compound & system & method & remark & top-interface n-type SBH change from its stoichiometric value [eV] \\
\hline
Pt(001)/P4mm-PbTiO$_{3}$(001)/Pt(001) junction in short circuit & 17 cation planes thick, ending in TiO2, fcc Pt strained to fit the film, abrupt single-domain model, with Nb in place of all the outermost cations at its top interface, polarized toward the top interface & LDA on r²SCAN+rVV10 geometries & not checked against measurements & 0.37 \\
a shorted capacitor of polar (Pca21) Hf0.5Zr0.5O2 (001) between W(110) electrodes & 8 cation planes thick, ordered alloy, bcc W strained to fit the film, abrupt single-domain model, polarization counted from cubic fluorite, with 1/6 O removed for each outermost cation at its top interface, polarized toward the top interface & LDA on r²SCAN+rVV10 geometries & not checked against measurements & -0.14 \\